Calculated properties

HSE06 gives the (101) surface of Mg4FeRh5 (P4/mmm) (6.0 Å film) (remark: doubtful: it includes the strain energy of another functional's geometry) a surface energy of 2.02 J/m². MS0 predicts that Cs₄TeSSe₄ (Cm, #8) has a volume per atom of 40.8 Å^3/atom. r²SCAN+rVV10 gives a nanosheet of Ag₂MoBr₆ (R-3, #148) (1L) a density of states N(E) averaged over approximately E_F ± 0.2 eV of 0.689 states/eV per atom, a near-E_F spin polarization of 93.03 % and a highest spin moment of any atom of 1.970 μB. r²SCAN+D4 gives bismuth on the sulfur site (next to 1 Sb) in a sheet of SbS₂ (1 in every 20 substituted) (remark: doubtful) an electron affinity (EA) of 4.48 eV. r²SCAN+rVV10 gives SrScAgSe3 (Cmcm) an electron effective mass of 0.77 m₀. r²SCAN gives a neutral Al-on-Ti antisite in Ti6Ir7Al16 (Fm-3m) (29-atom cell) an average nearest-neighbor outward relaxation at the defect site of 0.003 angstrom and a max. displacement of host atoms of 0.490 angstrom. HSEsol predicts that MgBe₂P₂ (P-3m1, #164) has a calculated E_g (direct) of 3.489 eV. N12 gives La₃NOS₂ (C2/m, #12) (remark: doubtful: it includes the strain energy of another functional's geometry) a formation energy per atom of -2.30 eV per atom. HSE06 predicts that a slab model of the (110) surface of MgY₂Ag (ca. 10 Å thick, outermost silver exchanged for copper) has a density of states N(E) averaged over approximately E_F ± 0.2 eV of 0.761 states/eV per atom. HSE06 gives yttrium on the scandium site (site 3 of 5) in Sc₅Cu₅O₁₃ (P1, #1) (doped with 10% yttrium) (remark: doubtful) a calculated largest energy gap near the Fermi level of 0.780 eV, a calculated energy separation between the highest filled and lowest empty states of 0.572 eV, a total spin magnetic moment of the cell of 4 μB and a highest spin moment of any atom of 0.694 μB. r²SCAN gives BaMgAgAl (R3m, #160) a volume per atom of 29.5 Å^3/atom. r²SCAN+SOC predicts that NiAs-type ZrTe (P6₃/mmc, #194) has a calculated energy band gap of 0.00 eV. PBEsol+DMFT predicts that platinum on the gold site (next to 10 Au and 2 Cr) in CrAu₈ (I4/mmm, #139) (1 in every 24 substituted) has a maximum long-time d-shell magnetic moment in the paramagnetic phase of 4.470 μB and a largest instantaneous d-electron local moment of 4.534 μB. HSE06 predicts that potassium on the titanium site in ilmenite NiTiO₃ (R-3, #148) (1 in every 8 substituted) (remark: not the ground state; doubtful) has a calculated largest energy gap near the Fermi level of 1.917 eV. PBEsol predicts that Pd₅Zn (C2/m, #12) has a volume per atom of 14.3 Å^3/atom. vdW-DF gives Sr₇In₃O₂ (P2/m, #10) a density of states N(E) averaged over approximately E_F ± 0.4 eV of 0.468 states/eV per atom. PET-MAD-S 1.6 (machine-learned potential) gives Cu₄Au₄In (Cm, #8) a Debye temperature Θ_D from the average sound velocity of 186.0 K. rVV10 predicts that a nanosheet of RhPCl₂ (P3m1, #156) (3-layer) (remark: doubtful) has an ionization energy of 7.23 eV. HSE06 predicts that Mg₆RhIn₂ (P31m, #157) (remark: doubtful) has a density of states N(E) averaged over approximately E_F ± 0.4 eV of 0.321 states/eV per atom. HSE06 predicts that a neutral Ti vacancy in MgTi2C (P63/mmc) (32-atom cell) has a density of states N(E) averaged over approximately E_F ± 0.4 eV of 0.526 states/eV per atom. GAM predicts that zinc on the indium site in MgZr₂In (P4/mmm, #123) (1 in every 8 substituted) (remark: doubtful: it includes the strain energy of another functional's geometry) has a ΔE_sub of 0.49 eV. r²SCAN gives HfPd₆Zn₅ (0 1 0) (Cmmm, #65) (12.0 Å thick film) a work function φ of 4.44 eV. r²SCAN gives a neutral O interstitial in Pd5Au2Sb (C2/m) (32-atom cell) a density of states N(E) averaged over approximately E_F ± 0.4 eV of 0.412 states/eV per atom. HSE06 predicts that arsenic on the antimony site (site 8 of 8) in InGa₇Sb₈ (Cm, #8) (1 in every 24 substituted) has a ΔE_sub of -0.20 eV.